Q: What does r2SCAN give for an O atom (bonded to 4 In; 3.71 Å from the defect) at interstitial H (charge +1; as a hydroxyl; nearest metals In at 2.6 Å, Zn at 2.7 Å, In at 2.8 Å, Ga at 3.0 Å and In at 3.1 Å) in low-density non-crystalline InGaZnO₄ (mass density 5.53 g/cm³) (remark: such values missed their lab check; a learned potential made the glass)?
A: The oxygen-17 quadrupolar coupling C_Q is 1.61 MHz and the electric field gradient asymmetry parameter is 0.71.